Calculated properties

| Crystal | Symmetry | Method | Result |
|---|---|---|---|
| cubic ordered Cs0.75K0.25Au | Pm-3m, no. 221 | DFT-PBEsol | direction-averaged hole mass mh (harmonic mean) 0.423 m₀; G_Hill 4.31 GPa; aggregate Young's modulus Y (VRH) 11.39 GPa; elastic constant C11 26.74 GPa; elastic constant C12 2.54 GPa |
| CsBeCl3 | Cmc21 | PBEsol+D3(BJ) | direction-averaged hole mass mh (harmonic mean) 2.273 m₀ |